Within LDA, rhombohedral ScSb₃Te₆ (R3m, rhombohedral) (remark: doubtful: the gap is so narrow that the bands may be inverted) is found to have an electron effective mass of 0.61 m_e.

orthorhombic Hf₃GeO₈ (Pmm2, orthorhombic) (12 GPa) was studied in PBE (remark: doubtful), where its hole mass (harmonic mean over directions) equals 1.554 m_e.

tetragonal LuCoGa₅ (P4/mmm, tetragonal) (uniaxial [001] strain of -2%) was studied in PBEsol, where its density of states within about 0.2 eV of the Fermi level equals 0.304 states/eV per atom.

Within r2SCAN, cubic AlIn₃As₄ (P4̄3m, cubic) (using the AlIn₃P₄ cell parameters) (remark: without LO-TO splitting) is found to have a highest zone-center phonon of 381 cm-1.